* SbSiSe₃ (R3̄, No. 148): r²SCAN+rVV10 shear modulus 15 GPa, Young's modulus 38 GPa
* Mg₃GeTe (R3m, No. 160): r²SCAN+rVV10 shear modulus 20 GPa, Young's modulus 52 GPa
* Cr₄Ti₅GeO₁₈ (P1, No. 1): r²SCAN+U shear modulus 103 GPa, Young's modulus 265 GPa
* MgCd₂GeTe₂Se₂ (R3m, No. 160): r²SCAN+rVV10 shear modulus 16 GPa, Young's modulus 44 GPa
* TmAgGeTe3 (P3m1): r²SCAN+rVV10 shear modulus 16 GPa, Young's modulus 44 GPa
* La2Al3O6N (P-421m): DFT-r2SCAN shear modulus 59 GPa, Young's modulus 155 GPa
* ThGeO4 (I41/amd): DFT-r2SCAN shear modulus 56 GPa, Young's modulus 152 GPa
* ScRh₂In (P6₃/mmc, No. 194): DFT-r2SCAN shear modulus 33 GPa, Young's modulus 92 GPa
* PbBiTeI3 (P-4m2): r²SCAN+rVV10 shear modulus 7 GPa, Young's modulus 18 GPa
* TiRuP (P6̄2m, No. 189): r²SCAN+rVV10 shear modulus 113 GPa, Young's modulus 293 GPa
* FeNiSi₂ (P2₁, No. 4): DFT-r2SCAN shear modulus 127 GPa, Young's modulus 315 GPa
* Ag₂Be₆GaAlO₁₀ (P3̄m1, No. 164): DFT-r2SCAN shear modulus 80 GPa, Young's modulus 213 GPa
* Sc₂Hf₅N₈ (Immm, No. 71): DFT-r2SCAN shear modulus 181 GPa, Young's modulus 435 GPa
* Si3Te5S (P21/c): DFT-r2SCAN shear modulus 10 GPa, Young's modulus 24 GPa
* Ba₄Al₄Si₃As (P6̄m2, No. 187): r²SCAN+rVV10 shear modulus 37 GPa, Young's modulus 91 GPa
* aluminum arsenate (P2/c, No. 13): DFT-r2SCAN shear modulus 157 GPa, Young's modulus 389 GPa